DFT results

r2SCAN run on TiTa4Nb5 (P4/mmm) finished: plasma energy ħω_p = 5.92 eV, rms Fermi velocity ⟨v_F²⟩^(1/2) = 4.22 ×10⁵ m/s, ρ_0 × λ = 6.42 ×10⁻¹⁶ Ω m², minimum plasma frequency = 4.38 eV, Drude plasma energy (maximum over directions) = 6.55 eV, resistivity scaling figure of merit ρλ for the best axis = 5.22 ×10⁻¹⁶ Ω m²
r2SCAN run on Ti5NbRu4 (P4/mmm) finished: atomic volume = 15.0 Å³ per atom
r2SCAN run on VW5Ir6 (Immm) finished: ρ × λ (worst axis) = 10.4 ×10⁻¹⁶ Ω m²
r2SCAN run on ordered Ta0.5Nb0.5Pd2 (Pmmm) finished: N_5d(E_F) of Ta in states/(eV·Ta atom) = 0.93, N_4d(E_F) of Nb in states/(eV·Nb atom) = 1.06, N_4d(E_F) of Pd in states/(eV·Pd atom) = 0.23
r2SCAN run on Pt2Cu3 (C2/m) finished: elastic tensor component C46 = -5.3 GPa
r2SCAN run on NiZnSb2 (P-3m1) finished: zz component of the Ni electric-field-gradient tensor in its principal axis system = -1.30 ×10²¹ V/m², EFG asymmetry parameter η at the Ni site = 0.00, absolute value of eQV_zz/h at the nickel nucleus = 5.09 MHz, highest NQR transition frequency for Ni = 2.55 MHz, zz component of the Zn electric-field-gradient tensor in its principal axis system = -5.13 ×10²¹ V/m², EFG asymmetry parameter η at the Zn site = 0.00
r2SCAN run on CoRuSe4 (P21/c) finished: N_3d(E_F) of Co in states/(eV·Co atom) = 0.49, N_4d(E_F) of Ru in states/(eV·Ru atom) = 0.29, N_4p(E_F) of Se in states/(eV·Se atom) = 0.16
r2SCAN run on Sc4PS3 (I4/mmm) finished: zz component of the P electric-field-gradient tensor in its principal axis system = -1.32 ×10²¹ V/m², EFG asymmetry parameter η at the P site = 0.00
r²SCAN+rVV10 shifted to the HSE06 gap run on C20H20N4 (P-1) finished: direct absorption edge (α = 1 μm⁻¹) = 3.93 eV, computed optical absorption onset relative to E_g = 0.07 eV, direct absorption edge (α = 10 μm⁻¹) = 5.18 eV, direct absorption coefficient at 589 nm = 0.00 per μm, theoretical maximum power conversion efficiency of a 0.5 μm thick solar cell from direct absorption = 0.1 %
r2SCAN run on K3AgH4 (Imm2) finished: m_e*[001] = 0.56 mₑ, electron effective mass along a = 0.69 mₑ, m_e* along b = 1.2 mₑ
r2SCAN run on Rh2Pt8Sn (C2/m) finished: computed energy gap including spin-orbit interaction = 0.00 eV
r2SCAN run on La2GeWO8 (I-4) finished: electron effective mass m* = 3.00 mₑ